Computed values

Compound	Space group	Method	Electron DOS mass [mₑ]	Smallest principal value of the conduction-band effective mass tensor [mₑ]	Effective electron mass m_n* in the direction of largest mass [mₑ]	Vertical energy gap from the conduction band edge to the next band up [eV]	Hole DOS mass [mₑ]	Hole effective mass in the lightest direction [mₑ]
hexagonal CsI3Mg	P63/mmc	r2SCAN+rVV10	0.83	0.50	0.56	0.72	0.99	0.89